We ran r²SCAN+rVV10 on rubidium copper tantalum selenide (Rb2CuTaSe4) [Fddd] and found that its specific heat at constant volume at 298 K is 0.262 J/g·K.

We ran r²SCAN+U on BiMg2FeO6 [R3] and found that its specific heat at constant volume at 298 K is 0.467 J/g·K.

We ran r²SCAN+rVV10 on Cd2TeSe [I-42d] and found that its specific heat at constant volume at 298 K is 0.224 J/g·K.

When thoreaulite (Ta2SnO6) is calculated with r2SCAN, the specific heat at constant volume at 298 K is 0.301 J/g·K.